Simulation summary

TiSbO₂ (C2/c), non-spin-polarized
functional: r²SCAN+U+rVV10
formation energy: -2.4 eV per atom

LiBeGe₁₄Bi (F-43m)
functional: DFT (r2SCAN)
density: 5.45 g/cm³
energy above competing phases: 85 meV/atom
cohesive energy: 3.61 eV/atom
states at Fermi level: 0.04 per eV per atom

W₂Al₄Si (P2/m)
functional: DFT (r2SCAN)
shear modulus: 130 GPa
Young's modulus: 313 GPa

ScBe₂CN (P3m1)
functional: DFT (r2SCAN)
calculated band gap: 0.8 eV

LaMnRhO₄ (Pnma)
functional: r²SCAN+U
magnetic moment: 0.0 μB per atom

Al₂Si₂O₇ (P-1)
functional: DFT (r2SCAN)
formation energy: -3.0 eV per atom
experimental value: Al2Si2O7 (phase not stated): formation enthalpy -767.5 kcal/mol (298 K)

HgMnTe (P4/nmm)
functional: r²SCAN+rVV10
bulk modulus: 18 GPa

CaCo₂AlSi₂ (Cmmm)
functional: the RPA on the volume (on r²SCAN's orbitals)
volume by the RPA: 15.03 Å³ per atom